Q: What does hybrid DFT (HSE06) give for a defect pair of O-site N and Hf-site Ca in monoclinic HfO<sub>2</sub> in P2<sub>1</sub>/c (remark: the host may rearrange around Ca_Hf(0))?
A: The binding energy (positive if they attract) (between neutral defects) is 2.57 eV.